ωB97M-V/SMD//B3LYP-D4 run on second saddle point on the aqueous H2O2 oxidation pathway of the Si-Ge bond of Si(OH)3-Ge(SiH3)3, a cluster model of SiGe, 3 further explicit waters, etchant at 1 mol/L, multistep oxidation; at this point: Ge-O forms, Si-Ge breaks, O-O breaks and 2 H transfers finished: Wiberg bond order (WBO) of the silicon–germanium bond to the leaving group = 0.55, q_IAO(central Si) = 1.70 e, IAO atomic charge on the departing Ge atom = -0.39 e
ωB97M-V/SMD//B3LYP-D4 run on TS3 structure on the Si–Ge cleavage pathway of SiH2(GeH3)-GeH3 (a molecular model of SiGe) reacting with HF in water, 6 further explicit waters, etchant at 1 mol/L, associative path; at this point: H transfer finished: Wiberg bond order (WBO) of the silicon–germanium bond to the leaving group = 0.03, q_IAO(central Si) = 0.93 e, IAO atomic charge on the departing Ge atom = -0.15 e
ωB97M-V/SMD//B3LYP-D4 run on second transition state of water attack on the SiGe model cluster Si(GeH3)(OH)2-GeH3 in aqueous solution (Si–Ge cleavage pathway), 6 further explicit waters, in pure water, associative path; at this point: Si-Ge breaks and H transfer finished: Wiberg bond order (WBO) of the silicon–germanium bond to the leaving group = 0.52, q_IAO(central Si) = 1.35 e, IAO atomic charge on the departing Ge atom = -0.17 e
ωB97M-V/SMD//B3LYP-D4 run on the first transition state in the aqueous cleavage of the Si-Ge bond of Si(OH)-Ge at a corner of a ten-atom cage cut from silicon and capped with H, as on a (111) face, with Si elsewhere (a cluster model of SiGe) by F⁻, 3 further explicit waters, etchant at 1 mol/L, associative path; at this point: Si-F forms finished: Wiberg bond order (WBO) of the silicon–germanium bond to the leaving group = 0.84, q_IAO(central Si) = 0.71 e, IAO atomic charge on the departing Ge atom = -0.04 e, Wiberg index for the partially formed Si-F bond = 0.17
ωB97M-V/SMD//B3LYP-D4 run on second transition state in the aqueous oxidation of the Si-Ge bond of SiH(GeH3)(OH)-GeH3 (a cluster model of SiGe) by H2O2 with HF, 3 further explicit waters, etchant at 1 mol/L, its parts already together, multistep oxidation; at this point: Ge-O forms, Si-Ge breaks, O-O breaks and 3 H transfers finished: Wiberg bond order (WBO) of the silicon–germanium bond to the leaving group = 0.66, q_IAO(central Si) = 0.92 e, IAO atomic charge on the departing Ge atom = 0.13 e